Pd3Cu3Sn2 (space group R-3m) (at 8 GPa) was studied in DFT (r2SCAN), where its relative volume change equals -4.657 %. Within DFT (PBE), In4AsSb3 (space group P-4m2) (at 2 GPa) is found to have a relative volume change of -4.470 %. In5Cl9 (space group R-3c) (at 3 GPa) was studied in DFT (PBEsol), where its relative volume change equals -11.58 %. Within DFT (PBEsol), HfZr3O8 (space group P4/mmm) (at 7.5 GPa) is found to have a relative volume change of -2.696 %. Within DFT (r2SCAN), merenskyite (palladium ditelluride) (at 1.5 GPa) is found to have a relative volume change of -2.747 %. Within DFT (PBEsol), ScInO3 (space group P63/mmc) (at 4.5 GPa) is found to have a relative volume change of -2.557 %. Within PBE+D3(BJ), Tl2Ga2SSe3 (space group P3m1) (at 0.5 GPa) is found to have a relative volume change of -1.663 %. Within DFT (PBEsol), IrCo2Ga3 (space group P4/mmm) (at 6 GPa) is found to have a relative volume change of -2.609 %.